First-principles data

A15 IrV$_3$ (Pm-3n), [110]–[001] shear strain: +1.5%
functional: r²SCAN
mean distance to the closest neighbouring atom: 2.449 angstrom
shortest Ir nearest-neighbour distance: 2.651 angstrom
d$_{max}$ from Ir to its first coordination shell: 2.673 angstrom